First-principles data

Ga7Te10 [No. 155], neutral vacancy on the tellurium sublattice (site 1 of 5), 34-atom cell, Te-rich by DFT (PBE) -> defect formation enthalpy ΔH_f 1.63 eV